DFT results

Crystal, Symmetry, Case, Theory, Result
GaAlSb2, P-4m2, -, rSCAN, orientationally averaged effective hole mass (harmonic average) 0.127 m_e
zinc-blende SiGe, F-43m, -1.5% biaxial strain in the (001) plane, PBE, orientationally averaged effective hole mass (harmonic average) 0.137 m_e; E_strain 4.641 meV per atom; mean in-plane stress σ_∥ (positive = tensile) -2.263 GPa
NaTlS2, "R-3m, no. 166", -, PBEsol, orientationally averaged effective hole mass (harmonic average) 0.749 m_e
CuAu-type InGaP2, -, ε_biax = -2% in the (001) plane, AM05, orientationally averaged effective hole mass (harmonic average) 0.175 m_e; E_strain 6.669 meV per atom; mean in-plane stress σ_∥ (positive = tensile) -2.365 GPa